First-principles data

Task: estimate the PBEsol+U result for the strontium platinum oxide SrPtO<sub>3</sub> (space group P6<sub>3</sub>/mmc).
Answer: theoretical E<sub>g</sub> 1.66 eV

Task: estimate the LDA result for the Ir-Mg compound Ir<sub>3</sub>Mg<sub>4</sub> (space group R-3m) (cell parameters taken from Ir<sub>3</sub>In<sub>4</sub>).
Answer: theoretical E<sub>g</sub> 0.00 eV

Experiment gives Mg2SiO4 (forsterite, Pnma) at ambient pressure a band gap of 8.7 eV (300 K, normal-incidence specular reflectance).
Task: estimate the r²SCAN result for wadsleyite (magnesium orthosilicate) (space group Imma) (10 GPa).
Answer: theoretical E<sub>g</sub> 5.93 eV

Task: estimate the HSE06 result for the barium bismuth arsenide Ba<sub>3</sub>BiAs<sub>4</sub> (space group Immm).
Answer: theoretical E<sub>g</sub> 0.00 eV